r2SCAN gives ThCoC2 in Amm2 a mean Bader charge (Th) of 2.02 e, a mean Bader charge (Co) of 0.09 e and a mean Bader charge (C) of -1.05 e.